Calculated properties

Cl8Cu2KV (space group P-1) by r2SCAN+rVV10 -> Néel temperature 77 K, magnetic transition temperature (MFA) 235 K, paramagnetic Curie–Weiss temperature -10 K, spin wave (SW) bandwidth WSW 479 meV, maximum spin-wave velocity 32 km s⁻¹, minimum spin-wave velocity 19 km s⁻¹
BaFe2O8P2 (space group P1) by r2SCAN+U -> Néel temperature 54 K, magnetic transition temperature (MFA) 142 K, paramagnetic Curie–Weiss temperature 70 K, spin wave (SW) bandwidth WSW 33 meV, maximum spin-wave velocity 3.8 km s⁻¹